Crystal & Space group & Case & Functional & Remark & Result \\
\hline
aqueous oxidation of the Si-P bond of SiH2(OH)-PH2 (a cluster model of phosphorus-doped silicon) by H2SO5 & - & 3 further explicit waters, etchant at 1 mol/L, its parts already together, multistep oxidation & ωB97M-V/SMD//B3LYP-D4 & this method missed its lab check & Gibbs energy ΔG of the post-reactive complex relative to the reactants at infinite separation (25 °C) -412.9 kJ mol⁻¹ \\
IrAl deposition on IrAl(110) (mixed Al/Ir termination) by two-step IrF$_6$–Al(CH$_3$CH(CH$_2$)CH$_3$)3 thermal ALD cycles & - & doses: 10 Pa for 2 s then 100 Pa for 10 s, with 5 s purges & a mean-field microkinetic model on optB88-vdW//rev-vdW-DF2 (worse than guessing on published processes) & this model missed its lab check; saturation is unsure, as dense layers rebuild the surface; no growth of IrAl, with solid AlF3 favoured; that may be false, as this functional puts deposition too far uphill; the co-reactant alone keeps depositing its own metal & net Al atom uptake per ALD cycle at 300 °C 0.00 atoms/nm²; net Ir atom uptake per ALD cycle at 300 °C 0.00 atoms/nm² \\
oxygen vacancy near the Al$_2$O$_3$/Ge(001) interface & - & 0.4 Å into the amorphous Al2O3 from interface 1, the upper (001) face of Ge against Al2O3 & HSE06 hybrid DFT & one site in one model; one charge is only metastable; includes a wider rearrangement of the stack; the carrier is trapped on other atoms nearby; its rebonding leaves an atom further out short of a bond; this method missed its lab check & defect level (0/-1) above E$_V$ of germanium 1.17 eV; defect level (0/-2) above E$_V$ of germanium 0.88 eV \\
Ti(N(CH3)2)2Cl2 adsorbed on Si-terminated C54-TiSi2(111) precovered with 5.1 I per nm² & - & 1.36 nm² cell & rev-vdW-DF2 & - & r$_{max}$(Ti–N), adsorbate-internal bonds 1.88 angstrom; r$_{max}$(C–N), adsorbate-internal bonds 1.46 angstrom; r$_{max}$(Ti–Cl), adsorbate-internal bonds 2.28 angstrom \\
ordered In$_{0.5}$Al$_{0.5}$P & P$\bar{4}$m2, tetragonal & As$_{In}$ & DD-RSH-CAM & - & (1+/2+) charge transition level above the VBM 0.83 eV; (1+/2+) charge transition level below the CBM 1.54 eV; (0/1+) charge transition level above the VBM 1.19 eV; donor ionization energy (0/1+) 1.18 eV \\
amorphous indium gallium zinc oxide with an atomic ratio of In:Ga:Zn = 1:1:2 & - & O atom (bonded to 1 In, 1 Ga and 1 Zn; 3.13 Å from the defect) at interstitial H (charge -1; as H on metal; nearest metals Zn at 1.7 Å, In at 2.0 Å, In at 2.8 Å, Zn at 3.1 Å and Ga at 3.4 Å) & r2SCAN meta-GGA & not checked against measurements; a learned potential made the glass; usually not the lowest form at this charge; without the cell's charged background, about 0.2 eV higher per unit of positive charge; with the core hole its sign may differ & O 1s binding energy shift without final-state effects, relative to the O average in the defect-free film -0.41 eV; initial-state contribution to the O 1s binding energy shift, referenced to the same atom with no defect present -0.13 eV \\
Rh2Si & Pnma & Co2Si-type structure, axes b < a < c, in shear on (010) along [100], other stresses relaxed & RPBE & - & true shear stress τ at γ = 15.8% 11.9 GPa; true shear stress τ at γ = 17.5% 11.4 GPa \\
a bilayer of GaSe-type In2SeTe (Se-In-In-Te from the bottom) on GaSe-type In2SeTe (Te-In-In-Se from the bottom) sliding from AbbA BccB to AbbA CaaC stacking & - & sites lettered from the bottom, anions in capitals & optB86b-vdW & not checked against measurements; sensitive to the choice of valence shells & shear DW energy (FK model) 0.703 eV/nm; tensile domain wall energy (Frenkel-Kontorova model) 1.156 eV/nm; FK-model width of a tensile domain boundary 4.95 nm \\
monoclinic HfO2 & P21/c & interstitial Ni, net spin 1 μB at charge +1 and 0 μB at charge 0 & HISS & a lower electronic state was found; one vibration describes it poorly; such barriers missed their lab check, and real ones can be far lower & classical thermal barrier for electron capture from the 1D configuration-coordinate model, starting charge state +1 0.35 eV; Marcus barrier for electron capture in charge state +1 0.09 eV \\
clean (2×2) adatom-reconstructed Si(111) surface, with rest atoms, after uptake of 2.6 Br atoms/nm² & - & removal of one surface atom as SiBr(g), 1.53 nm² cell & RPBE//r²SCAN+rVV10 & not checked against measurements; an upper bound & E$_{rem}$, lowest value among the sites found, any ligands sourced from the surface 3.90 eV \\
ordered In$_{0.25}$Al$_{0.75}$As & P$\bar{4}$3m, cubic & vanadium dopant on an indium site, an ordered alloy, with the pure elements as reservoirs & rev-vdW-DF2 with HSE06 band edges & not checked against measurements & midgap formation energy 1.07 eV; q minimizing the formation energy E$_f$(q) at E$_F$ = E$_g$/2 above the VBM 0.00 e \\
β-Si3N4(0001) with 6.0 OH and 6.0 NH per nm² & - & ordered monolayer of the silanetriol C11H24O3Si (O-H* + R-Si(OH)3 → O-Si(OH)2R* + H2O, R = undec-10-enyl) & optB88-vdW on rev-vdW-DF2 geometries & this kind of calculation missed its lab check; the silanes aren't cross-linked & molecular surface concentration (2 or 4, whichever has the lower energy per molecule) 2.00 molecules/nm² \\
the product complex of the gas-phase ligand exchange RuCl4 + Al(C2H5)3 → Ru(C2H5)Cl3 + Al(C2H5)2Cl & - & singlet & ωB97X-D3(BJ) & - & interatomic distance R(Ru-Cl) for the bond cleaved during the reaction 2.49 angstrom; Mayer bond index of the Ru-Cl bond that the reaction cleaves 0.54; interatomic distance R(Al-C) for the bond cleaved during the reaction 4.27 angstrom; Mayer bond index of the Al-C bond that the reaction cleaves 0.00; d(Ru–C) for the bond formed by the reaction 2.00 angstrom; Ru–C Mayer BO (bond made in the reaction) 1.02 \\
gaseous SiH(NHtBu) & - & name: (tert-butylamido)hydridosilicon & G0W0@ωB97X-D3(BJ)//ωB97X-D3(BJ) & - & binding energy of occupied level 7 counted down from the HOMO, degenerate levels counted once 15.1 eV; binding energy of occupied level 8 counted down from the HOMO, degenerate levels counted once 15.5 eV; binding energy of occupied level 9 counted down from the HOMO, degenerate levels counted once 16.3 eV; binding energy of occupied level 10 counted down from the HOMO, degenerate levels counted once 17.1 eV; binding energy of occupied level 11 counted down from the HOMO, degenerate levels counted once 18.9 eV \\
amorphous indium gallium zinc oxide with an atomic ratio of In:Ga:Zn = 5:1:6 & - & O atom (bonded to 4 Zn; 3.37 Å from the defect) at interstitial H (charge -1; as H on metal; nearest metals Zn at 1.6 Å, Zn at 1.7 Å, In at 3.1 Å, In at 3.4 Å and Zn at 3.4 Å) & HSE06 on r²SCAN geometries & such values missed their lab check; a learned potential made the glass; usually not the lowest form at this charge; includes a lasting rearrangement of the glass & oxygen-17 quadrupolar coupling C_Q 2.95 MHz \\
interstitial O near the interface of amorphous HfO2 on amorphous Al2O3 & - & 4.9 Å into the amorphous Al2O3 from interface 1, bonded to 2 Al + 1 O at charge 0, bonded to 3 Al at charge -2 & TASK & one site in one model; the defect moves or rebonds away from this site; not converged with the cell's size; its depth differs with its charge; the same calculation in HSE06 missed its lab check & effective correlation energy U for defect charge q = -1 -0.44 eV \\